ordered Mg₀.₅Cd₀.₅PbO₂ in I4mm was studied in rVV10 (remark: doubtful: the cell and its end members may not have kept one structure), where its alloy formation enthalpy from the P4mm parent compounds CdPbO₂ and MgPbO₂ equals 37.71 meV per atom.